Q: What does RPBE//rev-vdW-DF2 give for BH₃* → BH₂* + H* on Mo(321) already carrying 10.8 × 10¹⁴ F adatoms/cm² (A = 1.11 nm²)?
A: The activation barrier for the back reaction starting from separately adsorbed products is 0.32 eV and the TS energy shift, covered minus clean surface, gas-referenced is 1.50 eV.